DFT results

We ran PET-OMat-S (machine-learned potential) on ZrPdAl (space group P63/mmc, hexagonal) and found that its bulk modulus is 125 GPa.

When ordered AgTe0.25S1.75 (space group P1, triclinic) is calculated with DFT (PBEsol), the formation energy is -0.01 eV per atom.